Within DFT-PBEsol, the Fe-Co-Pt-Ni compound Fe4CoPtNi4 in Pm (+3% (001) biaxial strain) is found to have a density of states within about 0.2 eV of the Fermi level of 0.916 states/eV per atom, a spin polarisation near the Fermi level of -60.77 % and a largest spin moment on one atom of 2.851 μB.
Within PBE0@PBE, an atomically thin sheet of BiSbS3 (lattice fixed to that of BiSbSe3) is found to have a calculated smallest direct gap of 2.361 eV.